Computed values

We ran r2SCAN meta-GGA on orthorhombic Ag2PS3 (space group P212121, No. 19) and found that its energy separation between the two highest valence bands is 0.00 eV.